First-principles data

r2SCAN+D3(BJ) gives Na2YScSeS3 [Pm] a hole mass (harmonic mean over directions) of 0.537 m_e.
DFT-r2SCAN gives Na2PbGeTe3Se [Cm] a density of 5.376 g/cm³, a mean distance to the nearest neighbour of 2.683 Å, a lattice constant a of 7.873 Å, a lattice constant b of 11.31 Å, a lattice constant c of 6.554 Å and a β of the conventional cell of 123.5 °.